Task: estimate the r²SCAN+rVV10 result for a shorted metal-ferroelectric-metal structure of Pca2_1 Hf$_{0.5}$Zr$_{0.5}$O$_2$(001) with V-terminated VN(111) as top and bottom electrodes (8 cation planes thick, ordered alloy, rock-salt VN strained to fit the film, abrupt single-domain model, polarization counted from cubic fluorite, polarized from bottom to top, with one O moved from the film's outermost layer into the electrode at the top interface, one per 79 Å², neutral cell) (remark: not checked against measurements; an electrode reconstructed; the vacancy moved or changed its form; the defect may be spread over several sites).
Answer: vacancy–Zr NN distance in the optimized structure 1.71 Å, vacancy–V NN distance in the optimized structure 2.06 Å, vacancy–O NN distance in the optimized structure 2.38 Å, vacancy–N NN distance in the optimized structure 0.79 Å, vacancy–Hf NN distance in the optimized structure 2.04 Å and optimized distance between the moved O and the nearest V atom 2.00 Å